First-principles data

| crystal | case | method | remark | transition-state energy relative to that on the clean surface, both referenced to the gas phase [eV] |
|---|---|---|---|---|
| reaction CH3OH* + F* → CH3O* + HF* on Ru(0001) precovered with 11.8 F per nm² | slab cell with a surface area of 1.02 nm² | optB88-vdW//rev-vdW-DF2 | the same calculation in rev-vdW-DF2 missed its lab check on clean surfaces' barriers; only an estimate, as no saddle converged; it binds differently on the clean surface | 1.01 |
| dissociation of adsorbed SiH2Cl2 into adsorbed SiH2Cl and Cl on the Mo-covered, Si-terminated Mo3Si(110) surface (17.7 Mo nm⁻²) | slab cell with a surface area of 1.35 nm² | r²SCAN+rVV10//rev-vdW-DF2 | the same calculation in rev-vdW-DF2 missed its lab check on clean surfaces' barriers; a reactant or product has no intact minimum; it binds differently on the clean surface; further bonds break past the saddle | 0.00 |